Computed values

| compound | space group | case | theory | remark | result | expt. |
|---|---|---|---|---|---|---|
| rhombohedral SrPbTe2 | No. 166 | - | PET-OMat-S (machine-learned potential) | - | Tr(κL)/3 at room temperature 1.143 W/(m K); lattice contribution to the thermal conductivity normal to the c axis at room temperature 1.116 W/(m K); phonon thermal conductivity along the c-axis at room temperature 1.199 W/(m K); mean phonon thermal conductivity κph at room temperature, excluding phonon-isotope scattering 1.147 W/(m K) | - |
| monoclinic Na2AcBiSe4 | No. 10 | - | SOGGA11 | - | V/N 29.4 Å^3/atom | - |
| monoclinic BeCdHgTe3 | No. 8 | - | PBEsol+D3 | - | harmonic mean of the directional hole effective masses 0.142 m0 | - |
| Lu2PdAg | P4/mmm | - | DFT (PBEsol) | without LO-TO splitting | top zone-centre optical mode 128 1/cm | - |
| monoclinic CaTlSbBr2Cl4 | No. 5 | - | MVS | - | harmonic mean of the directional hole effective masses 1.360 m0 | - |
| Pt8Ag | I4/mmm | - | r²SCAN+SOC | doubtful: it includes the strain energy of another functional's geometry | E_form 0.02 eV/atom | - |
| rhombohedral Ga4C3 | No. 166 | lattice fixed to that of Al4C3 | MACE-MPA-0 (machine-learned potential) | - | frequency of the lowest Γ-point optical mode (negative values denote imaginary frequencies) 90.29 1/cm | - |
| cubic ZrRuTe | No. 216 | - | DFT (PBEsol) | - | E_form -0.73 eV/atom | - |
| tetragonal TiCo2Al2 | No. 139 | - | DFT (PBEsol) | - | C13 137.3 GPa; C33 182.2 GPa; C44 135.8 GPa; maximum site-projected spin moment 1.316 μ_B; Poisson's ratio νH in the Hill approximation 0.284; longitudinal sound velocity vl (polycrystalline) 6.744 km s⁻¹ | - |
| monoclinic CoCu2 | No. 12 | lattice fixed to that of IrCu2 | r2SCAN meta-GGA | - | frequency of the lowest Γ-point optical mode (negative values denote imaginary frequencies) 67.05 1/cm | - |
| tetragonal MoB (molybdenum monoboride) | No. 141 | - | r2SCAN meta-GGA | - | phonon-induced electrical resistivity parallel to the basal plane at room temperature 12.22 μΩ cm; e-ph resistivity at room temperature (I ∥ c) 16.58 μΩ cm; λep 0.402; electronic mean free path ℓ at room temperature 8.388 nm | resistivity = 45 μΩ cm (α, tetragonal) |
| AuCu | Pm-3m | - | rSCAN | - | DOS within ~0.2 eV of EF 0.275 states/eV per atom; Fermi velocity averaged over the Fermi surface 13.04 10⁵ m/s | - |